Simulation summary

compound  space group  case  theory  result
tetragonal CsKSe (cesium potassium selenide)  P4₂/mmc  lattice parameters set to CsKS values  DFT-HSE06  lowest zone-center optical phonon frequency (negative if imaginary) 49.03 cm^-1
trigonal PdNi₂InSb (palladium nickel indium antimonide)  P3m1  at 5 gigapascals  DFT-HSE06  lowest zone-center optical phonon frequency (negative if imaginary) 94.07 cm^-1
hexagonal tungsten silicide  -  +1% axial strain along [11̄00] at fixed cross-section  DFT-PBEsol  lowest zone-center optical phonon frequency (negative if imaginary) 152.9 cm^-1
monoclinic V₄CN  C2/m  -  DFT-PBEsol  lowest zone-center optical phonon frequency (negative if imaginary) 220.9 cm^-1; electron-phonon coupling strength λ 0.299; electron mean free path (EMFP) at 300 K 6.929 nm